crystal; symmetry; system; theory; remark; separation of the chromium–nitrogen neighbours most extended by the load at 0% applied tensile strain [Å]; separation of the chromium–nitrogen neighbours most extended by the load at 1% applied tensile strain [Å]; separation of the chromium–nitrogen neighbours most extended by the load at 2.5% applied tensile strain [Å]; separation of the chromium–nitrogen neighbours most extended by the load at 5% applied tensile strain [Å]; separation of the chromium–nitrogen neighbours most extended by the load at 6.2% applied tensile strain [Å]; separation of the chromium–nitrogen neighbours most extended by the load at 7% applied tensile strain [Å]
TiN; No. 225; ordered alloy with Cr substituting for 1 of 8 Ti atoms, neutral Ti7CrN8 cell of symmetry Fm-3m, in tension along [100], other stresses relaxed; DFT-r2SCAN; the magnetic moment jumps along the path; 2.093; 2.113; 2.143; 2.195; 2.229; 2.254